Calculated properties

## HfAl (Cmcm), Hf vacancy
RPBE results
remark: the same calculation in r2SCAN missed its lab check on diffusion in compounds; a lower path may exist
migration energy along the b axis: 1.97 eV
activation energy for diffusion along b (formation + migration), stoichiometric crystal at 300 °C: 4.66 eV

## S on the Si sublattice at the Σ3 (112)[1-10] symmetric tilt GB of CaF2-type CoSi2, most stable site, one solute atom per 1.04 nm²
r²SCAN results
r_min(S–Co) measured from the solute: 2.18 Å
r_min(S–Si) measured from the solute: 2.33 Å
Q_Bader(S solute): -0.82 e
Voronoi cell volume of the S solute: 14.4 Å3

## wurtzite GaN (P63mc), Sn on Ga's site next to interstitial N, charge 0, atom: N with 1 N at 1.57 Å, 2 Ga at 1.83 to 2.00 Å and 1 Sn at 2.08 Å, part of the defect
HSE06 ΔSCF on r2SCAN geometries results
remark: such values missed their lab check
binding-energy shift of the N 1s photoemission peak from its position in the defect-free material: -0.35 eV

## diamond cubic Si (Fd-3m), N interstitial, in its lowest form at each charge
DD-r2SCAN results
relaxation volume in charge state -1 with the Fermi level at the valence band maximum: 10.3 Å3
relaxation volume in charge state -1 with the Fermi level at the conduction band minimum: 13.1 Å3
(dE_f/dε_∥)_min over orientations, (001) biaxial strain, tension positive, q = -1, EF = E_VBM: -81 meV/%
maximum dE_f/dε over defect orientations for biaxial tensile strain in the (001) plane, q = -1, EF at the VBM: -80 meV/%
rate of change of the formation energy with uniaxial-stress tensile strain along [110], q = -1, Fermi energy at the valence band edge, lowest value over orientations: -102 meV/%
max ∂E_form/∂ε for [110] uniaxial stress, tension positive, maximum taken over orientations, charge state q = -1, εF = VBM: 25 meV/%

## reaction Al(C2H5)(Cp)* → Al(Cp)* + C2H5* on Al-terminated RuAl(100)
rev-vdW-DF2 results
remark: this method missed its lab check
intrinsic activation energy of the surface step, from the adsorbed reactant: 0.67 eV

## S adsorbed on clean Mo(110), coverage 3.6 nm⁻², removal of one surface atom as Mo(g), 0.84 nm² cell
r2SCAN+rVV10 results
remark: not checked against measurements; an upper bound
energy of removal at the most favourable site found, using surface ligands where any are needed: 7.27 eV

## an extra Li atom in amorphous Zn2SiO4, charge +1, Fermi level at mid-gap, mean over cells' lowest sites
r2SCAN+rVV10 on r2SCAN geometries results
remark: not checked against measurements; a learned potential made the glass
formation energy with μ_Li = E(bulk Li): -2.93 eV
insertion energy relative to an isolated Li atom: -4.55 eV

## scandium-doped HfO2 in the polar Pca2_1 phase, Sc on 18.8% of cation sites with compensating V_O on 4.69% of O sites, stress-free, one quasi-random Hf26Sc6O61 cell, single domain, axis 1 the long one and 3 along the polarization as counted from fluorite
r2SCAN+rVV10 results
remark: not checked against measurements; the polar phase is strongly distorted; a more distorted form of the stress-free polar phase is lower
piezoelectric strain constant d31: 4.1 pm/V
piezoelectric strain constant d32: -2.6 pm/V
piezoelectric strain constant d15: 2.2 pm/V
piezoelectric strain constant d24: 12.0 pm/V

## In-Ga-Zn oxide (amorphous, 5:1:6 metal atomic ratio), O atom (bonded to 1 In and 3 Zn at 2.00 to 2.11 Å), defect-free, quenched sample 2
HSE06 on r2SCAN geometries results
remark: such values missed their lab check; a learned potential made the glass
nuclear quadrupole coupling constant C_Q of ¹⁷O: -3.62 MHz

## AlCl3 on the (001) face of fluorinated monoclinic ZrO2 with 7.5 bridging F/nm², coverage 0.93 per nm², intact
r2SCAN+rVV10 results
surface deformation energy: 0.71 eV
molecular deformation energy on adsorption: 0.76 eV
interaction energy between the deformed adsorbate and the deformed surface: -3.79 eV
nonlocal correlation contribution to the adsorption energy (dispersion): -0.41 eV
adsorption ΔZPE: 0.04 eV
highest normal-mode wavenumber of the adsorbate in the harmonic approximation: 763 cm^-1

## C2H6 adsorbed on bare TiSi2(001), Strukturbericht type C54, coverage 0.64 per nm², intact
r2SCAN+rVV10 results
remark: the thin slab distorts; the surface is metastable, as it has a lower form
min. d(C–Ti), adsorbate C to surface Ti: 2.74 Å
maximum change in C–H bond length upon adsorption: 0.014 Å
largest C-C bond length change upon adsorption: -0.002 Å

## interstitial O in amorphous In-Ga-O with an In/Ga atomic ratio of 3/1, at a site where it rests at charge 0 as a peroxide ion, with O bonded to Ga at 2.04 Å, In at 2.14 Å, and O bonded to In at 2.16 Å, In at 2.32 Å, In at 2.40 Å, Fermi level at the conduction band minimum, against ½O2
HSE06 (relaxed in HSE06) results
remark: a learned potential made the glass; not checked against measurements, and a related check on crystals missed; one site in one model
formation energy of the defect in the 0 charge state: 0.95 eV
formation energy of the defect in the -1 charge state: 1.00 eV
formation energy of the defect in the -2 charge state: -0.04 eV

## In-Ga-Zn oxide (amorphous, 1:3:6 metal atomic ratio), O atom (bonded to 1 Ga and 2 Zn at 1.81 to 1.94 Å), defect-free, quenched sample 4
r2SCAN with semicore states results
remark: such values missed their lab check; a learned potential made the glass
nuclear quadrupole coupling constant C_Q of ¹⁷O: 4.03 MHz

## surface reaction CCHCHCO_ads → CHCHC_ads + CO_ads over Ni(111)
r2SCAN+rVV10//rev-vdW-DF2 results
remark: the same calculation in rev-vdW-DF2 missed its lab check
intrinsic activation energy of the surface step, from the adsorbed reactant: 0.46 eV

## B(CH3)3 + AlCl3 → BCl(CH3)2 + Al(CH3)Cl2 (gas-phase ligand exchange)
transition-state theory with Eckart tunneling on r2SCAN-D4//ωB97X-D3(BJ) results
remark: not checked against measurements
log10 rate constant (cm3 molecule-1 s-1, 100 °C, high-P limit): -17.9
log10 rate constant (cm3 molecule-1 s-1, 200 °C, high-P limit): -17.2
log10 rate constant (cm3 molecule-1 s-1, 300 °C, high-P limit): -16.6
log10 rate constant (cm3 molecule-1 s-1, 400 °C, high-P limit): -16.2

## nitrogen incorporated in place of oxygen in the amorphous InGaZnO4 network, charge 0, with N bonded to Zn at 1.92 Å, Ga at 1.94 Å, Zn at 1.98 Å, Zn at 1.99 Å
r²SCAN results
remark: a learned potential made the glass
net Bader charge of that nitrogen atom: -1.31 e

## gas-phase reaction ReF6 + H2O → ReF5(OH) + HF
ωB97M-V//PBE0-D3(BJ) in PySCF results
remark: not checked against measurements; spin-orbit coupling is treated only roughly
enthalpy change of the reaction at 298 K: 1.2 kJ/mol

## Er-doped rocksalt AlN with 25% of the cation sites substituted, stress-free, one quasi-random Al36Er12N48 cell
HSE06 on r2SCAN+rVV10 geometries results
remark: not checked against measurements; 4f levels left out
valence band top measured from that of the wurtzite phase, using anion alignment: 0.73 eV
ΔCBM vs. wurtzite, anion alignment: -0.39 eV

## one Rh atom on free-standing graphene bearing a double vacancy with 4 rim substitutions alternating between N and O
RPBE on r2SCAN+rVV10 geometries results
remark: the same calculation in r2SCAN+rVV10 missed its lab check
binding strength at the deepest site, measured from the isolated atom (positive if bound): 2.68 eV
ΔETS for atom permeation, referenced to the gas-phase atom: -1.36 eV
energy change from an adatom on the pristine sheet to the most stable site: -1.78 eV
saddle-point energy for permeation through the sheet, relative to an adatom on the pristine sheet: -0.46 eV

## alpha-quartz SiO2, Pt interstitial, net spin 1 μB at charge -1 and 0 μB at charge -2, in a metastable form at charge -2
DD-r2SCAN + one-dimensional multiphonon theory with HSE06 coupling results
remark: one charge is never the lowest (negative U); the repulsion is overstated; such values missed their lab check badly, and real capture can be far faster
direct MPE electron capture cross section at 300 K (initial charge -1): 2.1e-18 cm²

## dissociative ionization of gaseous SOCl into SCl + O⁺ + 2 e⁻ by electron impact
PBE0-D3(BJ)//ωB97X-D3(BJ) results
remark: not checked against measurements
0 K thermochemical limit for the reaction: 18.63 eV

## gas-phase dissociative ionization e⁻ + MoCpH2 → MoH2 + Cp⁺ + 2 e⁻
ωB97M-V//ωB97X-D3(BJ) results
remark: not checked against measurements
0 K thermochemical limit for the reaction: 11.81 eV

## hexafluoroacetylacetone (enol) adsorbed on bare Co(0001), coverage 0.68 per nm², intact
r2SCAN+rVV10 results
remark: this method missed its lab check
adsorption energy, negative when adsorption is favourable: -1.90 eV

## substrate-free HfO2 film with a thickness of 7 cation layers, cut parallel to the (001) plane of the polar Pca21 crystal, polar axis c, bare, faces named by its polarization as cut
HSE06 on r2SCAN+rVV10 geometries results
remark: not checked against measurements; the film left that phase as it relaxed, and what it became depends on the search
surface excess energy per unit area relative to the parent crystal, averaged over both sides: 1.440 J m⁻²
energy with respect to the bulk monoclinic (P21/c) phase: 408.9 meV per cation
vacuum level difference between the polar faces (positive minus negative): -0.07 eV

## Mn solute atom at the Σ3 (111) symmetric tilt grain boundary about [1-10] in fcc Rh, one solute atom per 0.75 nm²
PBEsol results
remark: only its sign in r2SCAN was checked against measurements
Rice-Wang change in work of separation per solute atom, solute at its most stable site on either fracture surface (negative if embrittling): 0.07 eV

## RhAl (Pm-3m), isolated [100] nanowire with a diameter of 1.16 nm, made, 24 atoms per repeat, as Al12Rh12, 300 K, current along the wire
RPBE on rescaled r2SCAN geometries results
remark: not checked against measurements
G_ball (ΔEF = -0.2 eV): 10.2 G₀
G_ball (ΔEF = -0.1 eV): 11.2 G₀
G_ball (ΔEF = +0.1 eV): 8.78 G₀
G_ball (ΔEF = +0.2 eV): 8.95 G₀

## gaseous NiCp2, name: bis(cyclopentadienyl)nickel
r2SCAN-D4//ωB97X-D3(BJ) results
remark: not checked against measurements
EA (vertical): 0.00 eV
EA_ad (rearranged anion structure): 0.46 eV
anion vertical detachment energy (after anion rearrangement): 1.39 eV

## gas-phase reaction AlH3 + HF → AlH2F + H2
transition-state theory on CCSD(T)//PBE0-D3(BJ) results
remark: not checked against measurements; the reactants first form a complex; the barrier from the reactants' complex may be much higher
log10 of the rate per molecule in s⁻¹ at a co-reactant partial pressure of 100 Pa and 200 °C: 6.9
log10 of the rate per molecule in s⁻¹ at a co-reactant partial pressure of 100 Pa and 300 °C: 6.4
log10 of the rate per molecule in s⁻¹ at a co-reactant partial pressure of 100 Pa and 400 °C: 6.0

## reaction Si(CH3)3(N(C(CH3)(NCH(CH3)2))(CH(CH3)2))* → Si(CH3)2(N(C(CH3)(NCH(CH3)2))(CH(CH3)2))* + CH3* on Cu(111)
rev-vdW-DF2 results
remark: this method missed its lab check; the surface itself rearranges
intrinsic activation energy of the surface step, from the adsorbed reactant: 2.12 eV
energy of the activated complex relative to the reactant in the gas phase: 1.28 eV

## the reaction COOH* → CO2* + H* on Sc/Si-terminated ScSi(010) (axes c < a < b)
optB88-vdW//rev-vdW-DF2 results
remark: not checked against measurements; the program warned about an electronic state
reaction energy E_rxn, non-interacting separate adsorbates: -1.39 eV

## structural model 3 of SiO2 on (001)-oriented Si, O atom (bonded to 2 Si at 1.63 to 1.65 Å with an angle of 129°; 1.6 Å from the defect's centre; 0.4 Å into the amorphous SiO2 from the interface) at a regular Si-Si bond with added 2 H (charge 0; 0.6 Å into the Si from the interface) in a stack
HSE06 results
remark: one small model of the interface; atoms move off their sites; a lower structure may be missing
IAO-derived net atomic charge q(O) in the ground state: -0.92 e

## gas-phase reaction Rh(hfac)(chd) → Rh(chd) + hfac, chd: 1,3-cyclohexadiene, hfac: hexafluoroacetylacetonato
PBE0-D3(BJ) results
d_reactant(Rh-O), leaving ligand: 2.050 Å
total WMBO to the leaving ligand: 0.65
q_Bader(leaving ligand) in the reactant: -0.72 e
ΔE_elec for dissociation into unrelaxed fragments: 535 kJ/mol